| Crystal | System | Theory | Remark | Result |
|---|---|---|---|---|
| a-SiO2 (4.1 OH/nm²) | C atom (in C8H20HfO4; bonded to 2 H, O and C; C-O 1.45 Å, C-C 1.51 Å) of reacted Hf(OEt)4 (split into C6H15HfO3 (on O) and C2H5O (on Si)), adsorbate coverage of 0.34 per nm² | r2SCAN+rVV10 | one small patch, and a learned potential made the glass; the surface is metastable, as it has a lower form; other products may be lower | C–H bond length 1.09 angstrom; height z (z = 0 at the top heavy atom of the adsorbate-free surface) 0.5 angstrom |
| pristine Ru(0001) | C atom (bonded to H, O and C, and to Ru of the surface) of intact adsorbed benzaldehyde, adsorbate coverage of 0.99 per nm² | r2SCAN+rVV10 | - | C–H bond length 1.09 angstrom; C–O bond length 1.36 angstrom; C–C bond length 1.45 angstrom; adsorbate–surface C–Ru bond length 2.15 angstrom; height z (z = 0 at the top heavy atom of the adsorbate-free surface) 2.0 angstrom |
| amorphous HfO2 with 6.7 OH per nm² | C atom (bonded to H and 2 C; one of 5 alike) of intact adsorbed PhSH, coverage 0.84 per nm² | r2SCAN+rVV10 | one small patch, and a learned potential made the glass | C–H bond length 1.08 angstrom; C–C bond length 1.39 angstrom; height z (z = 0 at the top heavy atom of the adsorbate-free surface) -0.5 angstrom |
| pristine W(110) | C atom (in C5H5; bonded to H and 2 C, and to W of the surface; C-C 1.47 to 1.48 Å, C-surface W 2.37 Å; one of 2 alike) of the adsorbed product of the step RuCp2 → Ru(C5H5)* + C5H5*, adsorbate coverage of 0.88 per nm² | r2SCAN+rVV10 | the product may have lower forms | C–H bond length 1.08 angstrom; height z (z = 0 at the top heavy atom of the adsorbate-free surface) 2.1 angstrom |
| a-Al2O3 (7.2 OH/nm²) | C atom (bonded to H and 2 C; one of 4 alike) of intact adsorbed benzotriazole, adsorbate coverage of 0.90 per nm² | r2SCAN+rVV10 | one small patch, and a learned potential made the glass; the surface is metastable, as it has a lower form | C–H bond length 1.08 angstrom; shortest C-C bond distance 1.38 angstrom; upper end of the C–C bond-length range 1.40 angstrom; height z (z = 0 at the top heavy atom of the adsorbate-free surface) 1.6 angstrom |
| pristine Rh(111) | C atom (in C2H5; bonded to 3 H and C) of the adsorbed product of the step ZnEt2 → ZnEt* + Et*, adsorbate coverage of 1.01 per nm² | r2SCAN+rVV10 | the product may have lower forms | C–H bond length 1.10 angstrom; C–C bond length 1.51 angstrom; height z (z = 0 at the top heavy atom of the adsorbate-free surface) 2.8 angstrom |
| Mo(110), with half a layer of O in threefold hollows (2×1) | C atom (in C3H9Si; bonded to 3 H and Si; one of 3 alike) of reacted SiHMe3 (split into C3H9Si (on O) and H (on Mo)), coverage 0.89 per nm² | r2SCAN+rVV10 | other products may be lower | C–H bond length 1.09 angstrom; C–Si bond length 1.86 angstrom; height z (z = 0 at the top heavy atom of the adsorbate-free surface) 2.4 angstrom |
| bare Ir(111) | C atom (in CH3N; bonded to 3 H and N) of the adsorbed product of the step NMe2* → NMe* + CH3* (earlier: NMe2 is adsorbed alone), coverage 0.98 per nm² | r2SCAN+rVV10 | the product may have lower forms | C–H bond length 1.09 angstrom; C–N bond length 1.45 angstrom; height z (z = 0 at the top heavy atom of the adsorbate-free surface) 2.8 angstrom |